Q: What does revPBE give for W2P (space group I41/amd)?
A: The calculated band gap is 0.0 eV.

Task: estimate the DFT (r2SCAN) result for Mg2TiSiO6 (space group R-3) (R-3 order with 100% unlike pairs).
Answer: energy relative to the R3 order 9.786 meV/atom

Task: estimate the LAK result for Sr2TiBiSe6 (space group P4/mmm).
Answer: density of states within about 0.2 eV of the Fermi level 0.436 states/eV per atom

Task: estimate the DFT (PBE) result for Pb5Hf4ZrO15 (space group Cmm2) (-1% biaxial strain in the (001) plane).
Answer: calculated band gap 2.3 eV

Task: estimate the CHGNet 0.3.0 (machine-learned potential) result for Nowotny–Juza lithium zinc arsenide.
Answer: longitudinal speed of sound in a polycrystal 3.368 km/s, transverse speed of sound in a polycrystal 1.162 km/s and elastic Debye temperature 150.7 K

Task: estimate the PET-OMat-S (machine-learned potential) result for YAl4N5 (space group R-3m).
Answer: elastic constant C44 141.7 GPa, Poisson's ratio (Hill average) 0.226, longitudinal speed of sound in a polycrystal 9.279 km/s, transverse speed of sound in a polycrystal 5.519 km/s and elastic Debye temperature 855.0 K

Q: What does rSCAN give for Co3Ni2Ag (space group P-3m1)?
A: The density of states within about 0.2 eV of the Fermi level is 0.981 states/eV per atom, the spin polarisation near the Fermi level is -72.15 % and the largest spin moment on one atom is 2.018 μB.

Q: What does DFT (PBE) give for PdNi3Si2 (space group P-3m1)?
A: The formation energy is -0.5 eV/atom.

Task: estimate the PET-OMat-S+D3(BJ) (machine-learned potential) result for HfSnSe4 (space group C2/m) (+1.2% biaxial strain in the (100) plane).
Answer: energy relative to the unstrained cell 2.789 meV/atom and mean in-plane stress, positive in tension 1.465 GPa

Task: estimate the PBE0@PBE result for wurtzite gallium(III) nitride (space group P63mc).
Answer: calculated smallest direct gap 3.570 eV
Experimentally, it has a band gap of 3.5 eV (bulk).

Task: estimate the LAK result for CoFe (space group Pm-3m).
Answer: calculated band gap 0.0 eV
As measured, CoFe (phase not stated) has a band gap of 0 eV (metallic, no gap).

Task: estimate the EAM (force field) result for Ti2Co3Al3 (space group P-4m2) (+1.5% biaxial strain in the (001) plane) (remark: doubtful: it relaxed to a cell whose proportions differ from the given one's by over 8%).
Answer: volume 15 Å³/atom